* Co3 Ge1 Nb2 [P6_3/mmc], (10-10) facet: r2SCAN meta-GGA vacuum work function 4.7 eV
* Ag1 Se2 Y1 [P-42_1m]: the study of doping limits (r2SCAN, against HSE06's band edges) p-type doping limit relative to the valence band maximum -0.16 eV, depth of the n-type pinning level below the bottom of the conduction band 0.86 eV, lower of the two doping limits, each measured into the gap from its band edge -0.16 eV
* Mg2Pd6B [Fm-3m], (111) surface: r2SCAN meta-GGA surface energy 1.5 J m-2
* Hf1 Pb1 [P4/nmm]: GGA-PBEsol total magnetic moment per atom 0.0 Bohr magnetons per atom
* MoIrB [Pnma], interstitial H: r2SCAN meta-GGA H–host binding energy for a single guest atom -0.80 eV, lattice volume expansion due to a single hydrogen interstitial 12.0 Å3, M_tot(host cell + one H atom) − M_tot(host cell) 0.00 Bohr magnetons
* Pd3Te2 [R32], (11-23) surface: r2SCAN meta-GGA surface energy 0.7 J m-2
* Cu1 Ga1 S1 Te1 [I2_12_12_1], (101) facet: r2SCAN+rVV10 surface energy 0.5 J m-2
* Gd2 Ir1 Te1 [Cmcm], (010) facet: r2SCAN+rVV10 vacuum work function 3.9 eV